crystal, case, method, remark, result
"O vacancy with 2 neighboring O replaced by 2 N, near the a-HfO2/a-In3GaZn2O8 interface", 0.5 Å into the amorphous In3GaZn2O8 from interface 1, TASK, one site in one model; the defect moves or rebonds away from this site; includes a wider rearrangement of the stack; the same calculation in HSE06 missed its lab check, +3/0 CTL referenced to the VBM of amorphous In3GaZn2O8 1.04 eV
W_In with added H near the a-Al2O3/a-In3GaZn2O8 interface, 6.5 Å into the amorphous In3GaZn2O8 from interface 1, TASK, one site in one model; the glass itself may hold the carrier; the same calculation in HSE06 missed its lab check, +4/+3 CTL referenced to the VBM of amorphous In3GaZn2O8 1.32 eV